We ran mBEEF on Ta<sub>8</sub>Co<sub>2</sub>AlGa [P422] (-3% (001) biaxial strain, out-of-plane dimension fixed) and found that its DOS within ~0.4 eV of E<sub>F</sub> is 0.743 states/eV per atom.
When Sc<sub>6</sub>CoNi [Cmmm] is calculated with r2SCAN, the DOS within ~0.4 eV of E<sub>F</sub> is 0.818 states/eV per atom, the spin polarisation near the Fermi level is 34.78 % and the largest local spin magnetic moment μ<sub>spin</sub> is 1.288 Bohr magnetons.
We ran HSE12s on Ir<sub>2</sub>Tl<sub>5</sub> [C2/c] and found that its DOS within ~0.4 eV of E<sub>F</sub> is 0.415 states/eV per atom.
We ran r2SCAN on LaY<sub>3</sub>Si<sub>4</sub> [Cm] (ordered Cm structure with 39% unlike-atom pairs) and found that its DOS within ~0.4 eV of E<sub>F</sub> is 0.574 states/eV per atom and its total energy minus that of the Amm2 configuration in which 39% of pairs are unlike is -11.15 meV per atom.
When Ni<sub>5</sub>Ge [Cmme] (spins antiparallel between neighbouring (110) planes) is calculated with r2SCAN, the DOS within ~0.4 eV of E<sub>F</sub> is 1.215 states/eV per atom, the largest local spin magnetic moment μ<sub>spin</sub> is 0.348 Bohr magnetons and the relative energy E<sub>rel</sub> (FM-initialized state taken as zero) is 8.90 meV per Ni atom.
We ran PBEsol on W<sub>7</sub>Co<sub>6</sub> [R-3m] ((10-10)-plane biaxial strain: +1.2%) and found that its DOS within ~0.4 eV of E<sub>F</sub> is 0.915 states/eV per atom, its elastic strain energy is 5.540 meV per atom and its ⟨σ<sub>∥</sub>⟩ (tension positive) is 5.852 GPa.
When Ti2Ta2CoAl7 [Imm2] (-0.5% biaxial strain in the (001) plane) is calculated with PBEsol, the DOS within ~0.4 eV of E<sub>F</sub> is 0.590 states/eV per atom, the spin polarisation near the Fermi level is -1.98 %, the largest local spin magnetic moment μ<sub>spin</sub> is 0.447 Bohr magnetons, the elastic strain energy is 0.608 meV per atom and the ⟨σ<sub>∥</sub>⟩ (tension positive) is -1.235 GPa.
When Ni<sub>2</sub>AgPb [I4/mmm] is calculated with PBEsol, the DOS within ~0.4 eV of E<sub>F</sub> is 0.638 states/eV per atom and the relative energy E<sub>rel</sub> (reference: I4/mmm structure) is 0.65 meV per atom.
When Ta<sub>2</sub>Sn<sub>2</sub>S<sub>7</sub>Se [P3m1] ([11-20], [1-100] shear strain component = +4.5%) is calculated with r2SCAN, the DOS within ~0.4 eV of E<sub>F</sub> is 0.299 states/eV per atom.
We ran vdW-DF-cx on TiCr<sub>2</sub>NbO<sub>8</sub> [C222] (6 GPa) and found that its DOS within ~0.4 eV of E<sub>F</sub> is 0.284 states/eV per atom, its spin polarisation near the Fermi level is 98.08 % and its largest local spin magnetic moment μ<sub>spin</sub> is 2.313 Bohr magnetons.
When ZrVFe<sub>3</sub>Co [R3m] (lattice parameters set to ZrNbFe<sub>3</sub>Co values) is calculated with PBEsol (remark: doubtful), the DOS within ~0.4 eV of E<sub>F</sub> is 1.287 states/eV per atom and the largest local spin magnetic moment μ<sub>spin</sub> is 1.514 Bohr magnetons.
We ran WC on hcp Fe [P6<sub>3</sub>/mmc] (FM configuration) and found that its DOS within ~0.4 eV of E<sub>F</sub> is 1.243 states/eV per atom and its largest local spin magnetic moment μ<sub>spin</sub> is 0.001 Bohr magnetons. Measurements on Fe (fcc, Fm-3m) find an ordered moment of 0.7 μB (for Fe, metastable fcc phase).